Computed values

LiVF3 (R-3), -4.5% biaxial strain in the (0001) plane, other dimensions held by revTPSS → calculated min. direct gap 2.463 eV
ZrTiN2 (R-3m), -3.6% biaxial strain in the (0001) plane, other dimensions held by DFT-PBE → avg. NN distance r$_{NN}$ 2.135 angstrom, shortest Zr nearest-neighbour distance 2.225 angstrom, distance from Zr to its farthest first-shell neighbor 2.225 angstrom
ordered In$_{0.75}$Al$_{0.25}$Sb (Pm), under uniaxial strain of +1% in the [100] direction by SevenNet-l3i5 (machine-learned potential) → strain energy 0.398 meV per atom, stress along the uniaxial loading direction (positive for tension) 0.369 GPa
Sb$_{2}$SiZn (P3m1), under uniaxial strain of +1.2% in the [0001] direction by SevenNet-0 (machine-learned potential) → atomic volume 28.6 A^3/atom
ordered SnS$_{1.75}$Se$_{0.25}$ (R3m) by PET-OMAD-S+D3(BJ) (machine-learned potential) (remark: without LO-TO splitting) → highest phonon wavenumber at q = 0 (without LO–TO splitting) 320 1/cm
CaO$_{4}$SrTi (I4mm), -3% (001) biaxial strain by SevenNet-0 (machine-learned potential) → atomic volume 12.8 A^3/atom
plumbous sulfate (Pmn2$_{1}$) by HSE06@PBE → calculated E$_{gap}$ 5.44 eV
YGa3 (Pm-3m) by DFT (LDA) → calculated E$_{gap}$ 0.00 eV
ordered Hf$_{0.75}$Zr$_{0.25}$O$_{2}$ (P$\bar{4}$m2), +1.6% (110) biaxial strain by DFT (LDA) (remark: doubtful) → directionally averaged hole effective mass (harmonic mean) 1.143 m_0
Ag$_{2}$La (Imma), +1% (010) biaxial strain by DFT-r2SCAN → atomic volume 24.5 A^3/atom
CrN$_{2}$Zr (P4/mmm) by MACE-MPA-0 (machine-learned potential) → elastic stiffness coefficient c$_{44}$ 72.83 GPa, VRH Poisson's ratio 0.299, isotropic aggregate V$_{P}$ 7.292 km s⁻¹, speed of sound (shear waves, polycrystal) 3.901 km s⁻¹, θ$_{D}$ from elastic constants 588.0 K
ZnCd2F2Br4 (Immm) by PET-MAD-S 1.6 (machine-learned potential) → total energy with respect to the I4/mmm-ordered phase -37.49 meV per atom